DFT results

When Ag2TaPO6 in #2 is calculated with TASK, the calculated band gap is 3.4 eV.